Calculated properties

With AM05, we obtain for Ti5CuSb2 (I4/mcm) a density of electronic states g(E) within roughly 0.4 eV on either side of the Fermi level of 1.183 states/eV per atom.